DFT results

cubic Mg3Pd20Si6 [Fm-3m, cubic]
functional: r²SCAN
formation energy: -0.66 eV/atom

Sr2CaAg3Sn4 [P-4m2]
functional: r²SCAN
formation energy: -0.42 eV/atom

tetragonal LaPdSiN [P4/nmm, tetragonal]
functional: r²SCAN
formation energy: -1.26 eV/atom

tetragonal NiGaTe2 [I-42d, tetragonal]
functional: r2SCAN+rVV10
formation energy: -0.22 eV/atom

tetragonal PdPt12Sn3 [P4/mmm, tetragonal]
functional: r²SCAN
formation energy: -0.28 eV/atom

orthorhombic La2Au3Al [Pmm2, orthorhombic]
functional: r²SCAN
formation energy: -0.87 eV/atom

Ca2Pd2Au5In [P4/mbm]
functional: r²SCAN
formation energy: -0.58 eV/atom

C5H22B11NSn [P-1]
functional: r2SCAN+rVV10
formation energy: -0.14 eV/atom

orthorhombic La2Mg4NiRu [Amm2, orthorhombic]
functional: r²SCAN
formation energy: -0.18 eV/atom

tetragonal CoNi2CuN [P4/mmm, tetragonal]
functional: r²SCAN
formation energy: 0.01 eV/atom

monoclinic Ag2Po (silver polonide) [P21/c, monoclinic]
functional: r²SCAN
formation energy: 0.00 eV/atom

monoclinic Cu2NiF8 [P21/c, monoclinic]
functional: r2SCAN+U
formation energy: -1.75 eV/atom